optB86b-vdW on r2SCAN geometries run on tantalum hemicarbide (Ta2C) in P-3m1, no. 164, zinc substitutional on tantalum (Zn_{Ta}) (remark: not checked against measurements) finished: solution energy (against bulk Zn and bulk Ta) = 3.01 eV
DFT-r2SCAN run on an extra K atom in amorphous Hf41Si11N48, relaxed from the largest voids, mean over sites (remark: not checked against measurements; a learned potential made the glass) finished: solution energy (against bulk K) = 1.58 eV
r2SCAN+rVV10 run on MoCl5 adsorption on fluorinated monoclinic HfO2(001), bridging F coverage 7.6 nm⁻², adsorbed without dissociation, 0.95/nm² (remark: one of several forms of this termination; the surface is metastable, as it has a lower form) finished: net Bader charge on the adsorbate = -0.12 e, vacuum level shift on adsorption = 0.25 eV, magnitude of the adsorbate's Hirshfeld spin moment = 0.95 μB
r2SCAN+rVV10 run on unsupported 6-cation-layer (001) slab cleaved from ferroelectric o-Hf0.5Zr0.5O2 (Pca21), polar axis c, Hf and Zr in alternate planes, 1×2 cell, with 2 × (OH⁻ added on the positive face and H⁺ added on the negative face), doped with 1 Ce for Hf per 53 Å² cell, dopants in the outermost cation layer at the polarization's negative face (remark: this method missed its lab check) finished: segregation energy from the film's middle (negative if favorable) = -1.006 eV per Ce
DFT-r2SCAN run on InGaZnO4 (R3m) with P on 11.1% of the Zn sites (1.4×10²¹ cm⁻³), crystal with Ga and Zn in separate layers, periodic array of neutral dopants, at the undoped r2SCAN lattice, site symmetry m, no spin-orbit coupling (remark: not checked against measurements; the host is distorted throughout the cell; another form is close in energy, and other methods may prefer it) finished: shift on doping of the lowest level into which the conduction band edge splits = -0.780 eV, spectral weight of the lowest level into which the conduction band edge splits = 37 %, shift on doping of the second-lowest level into which the conduction band edge splits = 0.351 eV, spectral weight of the second-lowest level into which the conduction band edge splits = 57 %
PBE0-D3(BJ)/SMD//B3LYP-D4 run on aqueous-phase oxidation of the silicon–germanium bond in Si(OH)3-GeH3 (a model cluster for SiGe) using H2O2 as the oxidant along with HF, microsolvated with 3 more H2O, 1 mol/L etchant, pre-formed etchant complex, alternative route, oxidation in several steps (remark: this method missed its lab check; ωB97M-V's barriers for Ge and SiGe are far above those from measured etch rates) finished: Gibbs energy barrier at 25 °C (largest rise from the reactants or any minimum reached first) = 89.0 kJ/mol
PBEsol ΔSCF on r2SCAN+rVV10 geometries run on bare Ge(100) in the p(2×2) buckled-dimer reconstruction, N atom (in C2H6N; bonded to 2 C, and to Ge of the surface) of reacted Sn(NMe2)4 (split into C6H18N3Sn (on Ge) and C2H6N (on Ge)), θ = 0.78 nm⁻² (remark: not checked against measurements; other products may be lower) finished: core-level N 1s binding-energy shift (relative to N bonded to 2 C and Sn in gaseous Sn(NMe2)4) = -0.78 eV
DFT-HSE06 run on rutile titanium dioxide, oxygen-site vacancy (V_{O}), charge 0, spin 1, about C1 symmetry, nucleus: O with 3 Ti at 1.88 to 1.98 Å, 8.35 Å from the atom with the most spin finished: isotropic ¹⁷O hyperfine coupling a = 3.40 MHz, axial ¹⁷O hyperfine coupling b (A∥ = a + 2b) = -1.64 MHz, net spin on the atom (in its Voronoi cell) = 0.017 electrons, net s spin on the atom (in its PAW sphere) = -0.001 electrons, net p spin on the atom (in its PAW sphere) = -0.009 electrons
PBEsol ΔSCF on r2SCAN+rVV10 geometries run on clean Mo(110), Ge atom (bonded to 4 Mo of the surface) of reacted GeCl4 (split into Ge (on Mo) and 4 × Cl (on Mo)), θ = 0.89 nm⁻² (remark: not checked against measurements; a 3p hole stands in for the 3d one; other products may be lower) finished: core-level Ge 3d5/2 binding-energy shift (relative to Ge bonded to 4 Cl in gaseous GeCl4, after adding the adsorbate-free surface's work function) = -6.44 eV
rev-vdW-DF2 run on TaF5 adsorbed on Si-terminated TaSi2(10-12) precovered with 6.5 I per nm², 1.53 nm² cell (remark: this method missed its lab check on clean surfaces; the surface itself rearranges; an adsorbed state may be short-lived; the search may have missed a lower arrangement of the layer) finished: adsorption energy (negative if bound) = -0.50 eV
DFT-r2SCAN run on an O vacancy with added 2 F near the interface of monoclinic HfO2(001) on amorphous SiO2, 0.7 Å into the monoclinic HfO2 from interface 1 (remark: one site in one model; a metastable level in HSE06; includes a wider rearrangement of the stack; involves a charge at which the stack's own anions bond to each other; the same calculation in HSE06 missed its lab check) finished: transition level above valence band of monoclinic HfO2 (+2/+1) = 0.36 eV
ωB97M-V/SMD//B3LYP-D4 run on the third transition state in the aqueous cleavage of the Si-O bond of Si(OH)3-OGa(OH)2(H2O) (a cluster model of a silicate of Ga) by HF with H3O⁺, 3 further explicit waters, etchant at 1 mol/L, its parts already together, associative path; at this point: H transfer finished: Si-O Wiberg bond order (bond to the leaving group) = 0.64, intrinsic atomic orbital charge on the central Si = 1.93 e, intrinsic atomic orbital charge on the leaving O = -0.90 e
DFT (LDA) run on bilayer MoSSe along the AbA BcB → AbA CaC sliding path (bottom layer Se-Mo-S, top layer S-Mo-Se, read upward), P⊥ = 4 GPa, sites bottom → top, anions uppercase (remark: the same calculation in r2SCAN+rVV10 missed its lab check) finished: width of a shear domain wall (Frenkel-Kontorova model) = 2.26 nm
rev-vdW-DF2 run on Si(100)-(2×1):H with one H bonded to each Si of every dimer, band of the Mo-Si stretch of Si bonded to Mo and three Si (mixed with the motion of the slab's own bonds; one mode per cell) at the reacting site after the step Si-H* + Mo(NtBu)2(NMe2)2 → Si-Mo(NtBu)2(NMe2)* + HNMe2, A_cell = 1.2 nm² (remark: not checked against measurements; the product may have lower forms) finished: infrared intensity (per cell, field normal to the surface) = 0.0 km/mol
r2SCAN+rVV10 run on fluorinated wurtzite-phase ZnO(10-10) in a rearranged configuration carrying F, with O atoms replaced at an areal density of 4.5 nm⁻², each by 2 F, A = 1.34 nm² per surface cell (remark: a rebuilt layer, which a real surface needn't reach; from a provisional projection) finished: mean F-Zn ICOHP (added F bonded to 3 Zn, with at least one of those over 0.6 Å above it) = -1.10 eV, mean F-Zn bond order ICOBI (added F bonded to 3 Zn, with at least one of those over 0.6 Å above it) = 0.12
r2SCAN+rVV10 run on amorphous SiO2 with 4.1 OH/nm², gain peak (mostly the antisymmetric Si-O stretch of O bonded to two Si) in the infrared difference spectrum (after less before, reacting groups only, field normal to the surface, 20 cm-1 line width) of the step O-H* + SiMe2(NMe2)2 → O-SiMe(NMe2)2* + CH4, A_cell = 1.5 nm² (remark: not checked against measurements; one small patch, and a learned potential made the glass; the product may have lower forms) finished: infrared intensity gained (per cell, as that of one line of the same height) = 140 km/mol
RPBE on r2SCAN+rVV10 geometries run on one V atom on a free-standing octahedral (1T) TiS2 monolayer missing one S atom from its upper face (remark: the same calculation in r2SCAN+rVV10 missed its lab check) finished: energy relative to the free atom (at the transition state for passing through) = -2.71 eV, energy relative to an adatom on the pristine sheet (at the transition state for passing through) = 1.70 eV
rev-vdW-DF2 run on SiHI2 on Si-precovered (8.8 nm⁻²), Si-terminated C54-TiSi2(111), lateral cell area: 1.36 nm² (remark: this method missed its lab check on clean surfaces) finished: formation energy (against HI(g), SiH4(g) and H2(g)) = -2.32 eV, change in adsorption energy from the clean surface (positive if weaker) = 0.16 eV
DFT-r2SCAN run on non-crystalline Ga-Zn oxide of metal composition Ga:Zn = 1:1, O atom (bonded to 2 Ga and 1 Zn; 2.92 Å from the defect) at an O vacancy (charge 0; the missing O was bonded to 3 Ga; nearest metals Ga at 1.6 Å, Ga at 1.7 Å, Ga at 2.4 Å, Zn at 3.0 Å and Zn at 3.4 Å) (remark: not checked against measurements; a learned potential made the glass; with the core hole its sign may differ) finished: initial-state O 1s binding-energy shift (relative to its element's mean in the defect-free film) = -0.01 eV, initial-state O 1s binding-energy shift (relative to the same atom without the defect) = -0.10 eV
r2SCAN+rVV10 run on Sb2Te3 in R-3m, tetradymite structure, in tension along [0001], other stresses relaxed (remark: on a k-mesh that may miss the band edges) finished: calculated band gap (at 10% tensile strain) = 0.76 eV, calculated band gap (at 12.5% tensile strain) = 0.80 eV, calculated band gap (at 15% tensile strain) = 0.83 eV
LAK on r2SCAN geometries run on amorphous InGaZnO_x (In/Ga/Zn molar ratio 3/1/2), O atom (bonded to 1 In, 1 Ga and 1 Zn; 3.28 Å from the defect) at interstitial H (charge -1; as H on metal; nearest metals Zn at 1.6 Å, Zn at 1.8 Å, Zn at 3.0 Å, Zn at 3.6 Å and Ga at 3.7 Å) (remark: such values missed their lab check; a learned potential made the glass; usually not the lowest form at this charge; includes a lasting rearrangement of the glass) finished: quadrupole coupling C_Q of ¹⁷O = 4.76 MHz
harmonic transition-state theory on RPBE//rev-vdW-DF2 run on reaction AlH(CH3)2* → AlH(CH3)* + CH3* on Al/Ni-terminated NiAl(110) precovered with 3.0 Me-amd per nm², 1.64 nm² cell, Me-amd: N,N'-dimethylacetamidinate (remark: the barrier may be too high, as the path starts above the reactants' lowest state; the layer rearranges into a higher form than its reference, and a lower one may exist; the reactant is unbound in this method, so this means little) finished: log10 of the forward rate constant in s⁻¹ (200 °C) = 7.7, log10 of the forward rate constant in s⁻¹ (300 °C) = 8.5, log10 of the forward rate constant in s⁻¹ (400 °C) = 9.0
PBEsol on r2SCAN geometries run on Ti2AlN in P63/mmc, Ag migration by the interstitial mechanism (remark: not checked against measurements) finished: migration barrier (within the (001) plane) = 0.20 eV, upper bound on the migration barrier (in all three dimensions) = 9.94 eV, solution energy at the highest saddle (against bulk Ag) = 2.59 eV
DD-r2SCAN run on 4H-silicon carbide, vacancy-chlorine pair (V_{Si}–Cl_{C}), hexagonal Si site plus cubic (k) C site, M(q = +2) = 1 μ_B, M(q = +1) = 2 μ_B (remark: the spin is unsure; may be a broken-symmetry spin state) finished: mass-weighted displacement ΔQ between the charge states (+2/+1) = 0.87 amu^½ Å, largest displacement of an atom between the charge states (+2/+1) = 0.12 Å